compound & space group & case & functional & remark & result \\
\hline
Al2 Ni1 Ta1 & No. 119 & - & PET-OMat-S (machine-learned potential) & without LO-TO splitting & highest zone-center phonon frequency 367 cm⁻¹ \\
rhombohedral Al₄C₃ & - & (112̄0)-oriented surface, 5.0 Å film & r2SCAN meta-GGA & - & surface energy 2.15 J/m² \\